{"formula": "cassiterite (SnO2)", "case": "vacancy–tantalum defect pair (V_Sn–Ta_Sn), charge -2, spin 1/2, about C1 symmetry, nucleus: Sn with 6 O at 2.02 to 2.08 Å, 2.07 Å from the atom with the most spin", "xc": "HSE06 hybrid DFT", "remark": "the isotropic part lacks core polarization", "a_iso(¹¹⁹Sn) [MHz]": 241, "axial component b of the tin-119 hyperfine tensor (A∥ = A_iso + 2b) [MHz]": 5.45}